LAK on r²SCAN geometries gives a Ga atom (neighbours O at 1.84, 1.84, 1.84 and 1.88 Å; nearest metal In at 2.94 Å; 4.23 Å from the defect) at an O vacancy holding one H (charge 0; as H on metal; the missing O was bonded to 2 In and 1 Ga; nearest metals Ga at 1.8 Å, In at 2.2 Å, In at 2.4 Å, Ga at 3.3 Å and Zn at 3.3 Å) in amorphous InGaZnO₄ with a low mass density of 4.75 g cm⁻³ (remark: not checked against measurements; a learned potential made the glass; it may ionize in a larger cell; the isotropic part lacks core polarization; this form is never the stable one in HSE06) an isotropic ⁶⁹Ga hyperfine coupling of 220 MHz, a principal ⁶⁹Ga hyperfine value (smallest in size) of 214 MHz, a principal ⁶⁹Ga hyperfine value (middle in size) of 215 MHz and a principal ⁶⁹Ga hyperfine value (largest in size) of 232 MHz.